(10-10)-oriented Ta2IrAl3 surface [P6_3/mmc], 13.3 Å thick film by HSEsol+SOC -> calculated E_g 0.00 eV
Ag3PSe4 [I-42m], Pb substitutional on Ag (site 1 of 2), 1 of 12 replaced by vdW-DF2 -> ΔE_sub -0.20 eV
Sc3RhGa2 [P4/mmm], neutral Sc antisite on the Ga site, cell size N_atoms = 24 by r²SCAN+SOC -> DOS within ~0.4 eV of E_F 0.696 states/eV per atom
MoVS4 [Cm] by r²SCAN -> DOS within ~0.2 eV of E_F 0.475 states/eV per atom
WAlO4 [C2/m], Zn substitutional on Al, x_Zn = 16.7% by GGA-PBEsol -> total spin moment per cell 1 Bohr magnetons, maximum spin magnetic moment on a single atom 0.226 Bohr magnetons
Y6GaTe5 [C2/m], (010) surface, 6.4 Å film by r²SCAN+D3(BJ)-ATM -> DOS within ~0.2 eV of E_F 0.519 states/eV per atom
SrB4O7 [Pmn2_1], Zn substitutional on B (site 2 of 2), 1 of 16 replaced by r²SCAN (remark: doubtful: the cell isn't fully relaxed) -> total spin moment per cell 1 Bohr magnetons, maximum spin magnetic moment on a single atom 0.256 Bohr magnetons
GaAlAsSb [Cm], (010) surface, 13.3 Å film by LDA (remark: doubtful: it includes the strain energy of another functional's geometry) -> surface formation energy 0.61 J m-2
(11-20)-oriented BaCuSb surface [P6_3/mmc], 6.8 Å thick film by N12-SX -> calculated E_g 1.00 eV
(10-10)-oriented Ca2Au6Sb surface [P-3m1], 11.0 Å thick film by HISS -> calculated E_g 0.00 eV
VHfTaC3 [I4mm], (100) surface, 7.8 Å film by HISS+SOC -> calculated E_g 0.00 eV
Nb3Ni5Sb5 [C2], neutral Ni antisite on the Sb site (site 2 of 3), pure-element reservoirs, 26-atom supercell by PET-OMat-S (machine-learned potential) -> energy of formation 2.59 eV